[DFT (PBEsol)] FeCo3Si4 (space group R3): calculated band gap = 0.00 eV
[optB86b-vdW+U] TaVNb2O10 (space group Pm): calculated band gap = 1.78 eV
[DFT (PBE)] Sn₂ZnNi(101̄0) surface (space group P3̄m1), 14.4-Å-thick slab: work function = 4.32 eV
[DFT (LDA)] VMo₂TiTe₈ (space group Pm): calculated band gap = 0.00 eV
[BLYP] germanium (Ge) (space group Ia3̄), (1 1 0)-oriented surface, slab thickness 4.9 Å, H-passivated (remark: doubtful: it includes the strain energy of another functional's geometry): surface energy relative to the bulk and H2 molecules = 0.270 J/m²
[DFT (PBEsol)] Zr₂HfN₃(1 1 0) surface (space group I4/mmm), 4.5-Å-thick slab: surface energy = 1.68 J/m²
[MACE-MPA-0 (machine-learned potential)] ZnYPO (space group R3̄m): formation energy = -1.93 eV per atom
[DFT (PBEsol)] NiCoAs₂(0 0 1) surface (space group Pnnm), 7.2-Å-thick slab (remark: doubtful: it includes the strain energy of another functional's geometry): surface energy = 1.29 J/m²
[DFT (LDA)] alpha-quartz beryllium fluoride(0001) surface, 8.8-Å-thick slab (remark: doubtful: it includes the strain energy of another functional's geometry): surface energy = 1.35 J/m²
[r²SCAN+D4] BiSbTe₃ (space group R3m), sheet, 2-layer (remark: doubtful): electron affinity = 4.32 eV
[WC] thenardite (Na2SO4) (space group Fddd), (001) surface, 9.3 Å film: ionization potential = 6.80 eV
[PET-OMAD-S (machine-learned potential)] Al₃In₂YSc₃N₉ (space group P31m): bulk modulus = 200 GPa
[PBE+D3(BJ)] tetragonal tin monoxide: lattice constant a = 3.838 Å, lattice constant c = 4.746 Å, density = 6.401 g/cm³, mean distance to the nearest neighbour = 2.243 Å, mean spacing of the layers = 4.746 Å [expt.: a = 3.802, c = 4.836 Å (tetragonal), density 6.45 g/cm³ (tetragonal, 298 K)]
[DFT (LDA)] niobium (Nb) (space group Im3̄m), (1 1 1)-oriented surface, 7.5-Å-thick slab: surface energy = 2.74 J/m² [expt.: Nb (Im-3m): mean surface energy 2.21 J/m² (at melting point, in vacuum, zero creep)]
[DFT (PBEsol)] ZrHO (space group F-43m) (remark: doubtful: it includes the strain energy of another functional's geometry): energy of mixing from ZrH2 and ZrO2 in the Fm-3m structure = 224.1 meV/atom
[r²SCAN+rVV10] titanium monosulfide (TiS) (space group P6̄m2), (112̄0)-oriented surface, 9.8-Å-thick slab: density of states within about 0.2 eV of the Fermi level = 0.548 states/eV per atom
[DFT (PBEsol)] AlRu₂Ta(1 1 0) surface (space group P4/mmm), 6.6-Å-thick slab (remark: doubtful: it includes the strain energy of another functional's geometry): surface energy = 2.79 J/m²
[DFT (PBE)] Fe2Si (space group P-3m1), (10-10) surface, 6.8 Å film: work function = 4.61 eV
[DFT (PBE)] Sr₅Si₃ (space group Fmmm), neutral silicon monovacancy (8-fold site), supercell size: 32 atoms: density of states within about 0.4 eV of the Fermi level = 0.486 states/eV per atom
[DFT (PBE)] Al₁₂In₆CN₁₇ (space group Cm): calculated widest gap near the Fermi level = 0.852 eV
[PBE+D3(BJ)] BiSbSTe₂ (space group R3m): hole mass (harmonic mean over directions) = 0.135 m_e, shear modulus (Hill average) = 24.55 GPa, Young's modulus (Hill average) = 61.20 GPa, elastic constant C11 = 83.62 GPa, elastic constant C12 = 23.71 GPa
[revTPSS] W₂MoN₃ (space group R32), neutral tungsten monovacancy, 24-atom cell, chemical potentials of the pure elements (remark: doubtful: it includes the strain energy of another functional's geometry): formation energy = -1.84 eV
[DFT (r2SCAN)] IrBa₂O₄(0 0 1) surface (space group I4/mmm), 6.5-Å-thick slab (remark: doubtful: it includes the strain energy of another functional's geometry): surface energy = 0.45 J/m²
[DFT (LDA)] Pb2MoWO8 (space group I-4) (remark: doubtful: it includes the strain energy of another functional's geometry): energy of mixing from PbWO4 and PbMoO4 in the I41/a structure = 0.233 meV/atom